Computed values

1. orthorhombic Cu2CdSiS2Se2 (space group Fmm2), I_Se center, sublattice concentration 1/8: PET-OMat-S+D3(BJ) (machine-learned potential) substitution energy E_sub 1.05 eV
2. Hf5S7Se3, two-dimensional structure: r2SCAN meta-GGA unit-cell edge length a 3.692 angstrom, b 16.05 angstrom, thickness d from the bottommost to the topmost atom 3.265 angstrom